First-principles data

At the r²SCAN level, the (20-21) surface of V2AlC MAX phase (P63/mmc) shows a surface formation energy of 2.44 J m-2. According to r²SCAN, the As$_2$TeSe$_2$ (010) surface (P2$_1$/c) has a surface formation energy of 0.06 J m-2.